DFT results

ScCN2F (#127) by HSE06 hybrid DFT → theoretical minimum direct band gap 4.59 eV, crystal density 2.52 g/cc, decomposition energy (negative if stable) 53 meV per atom
Ga3Os (#136) by r2SCAN meta-GGA → theoretical minimum direct band gap 1.09 eV
RuMgK2H6 (#164) by HSE06 hybrid DFT → theoretical minimum direct band gap 3.63 eV
AsTe4I (#156) by HSE06 hybrid DFT → theoretical minimum direct band gap 0.94 eV
Hg3In2Se6 (C2) by HSE06 hybrid DFT → theoretical minimum direct band gap 0.88 eV
Au2Se (#166) by HSE06 hybrid DFT → theoretical minimum direct band gap 1.93 eV, theoretical Eg^SOC 1.74 eV
Na4ZnPCl3 (P63/mmc) by r2SCAN+rVV10 → theoretical minimum direct band gap 2.10 eV
NbTaNF7 (#4) by r2SCAN+D4 → theoretical minimum direct band gap 2.23 eV
Sn2InBr5 (#14) by r2SCAN+rVV10 → theoretical minimum direct band gap 2.36 eV
Fe2GdH6 (#216) by HSE06 hybrid DFT → theoretical minimum direct band gap 1.52 eV, crystal density 6.25 g/cc
calcite-type ZnCO3 by HSE06 hybrid DFT → theoretical minimum direct band gap 6.82 eV
AuAgSe (#63) by HSE06 hybrid DFT → theoretical minimum direct band gap 1.29 eV, crystal density 8.54 g/cc
Be2ZnBaO4 (#190) by HSE06 hybrid DFT → theoretical minimum direct band gap 4.38 eV
Pt2Ba2S (#166) by HSE06 hybrid DFT → theoretical minimum direct band gap 1.52 eV, crystal density 8.12 g/cc
Ga2(HPO3)3·4H2O (#4) by r2SCAN meta-GGA → theoretical minimum direct band gap 6.25 eV
SnGeTe2 (#160) by HSE06 hybrid DFT → theoretical minimum direct band gap 0.76 eV